We ran mBEEF on Hf6FeAs2 (P-62m) and found that its volume is 18.0 Å³/atom. When NaTiIrSn (F-43m) is calculated with PBEsol+DMFT, the largest lasting moment of a d shell in the paramagnet is 0.000 μB and the largest instantaneous moment of a d shell is 1.622 μB.